Calculations on MoPt (P2_1/m, No. 11) with r²SCAN (remark: doubtful) yield an average Fermi velocity of 4.370 10⁵ m/s.